Computed values

AlEuCaO4 (I4mm, #107); r²SCAN; net magnetization: 0.86 μB per atom
palladium difluoride (PdF2) (P-31m, #162); r²SCAN; bulk elastic modulus: 91 GPa
OsTl3O5 (Pmma, #51); r²SCAN; volume: 19.3 Å³ per atom
hexagonal InFeO3; r2SCAN with spin-orbit coupling in second variation; magnetocrystalline anisotropy constant K (r2SCAN): 1.22 MJ/m³; E_MCA per magnetic atom from r2SCAN: 0.449 meV; μ_orb of the most magnetic atom (r2SCAN): 0.013 Bohr magnetons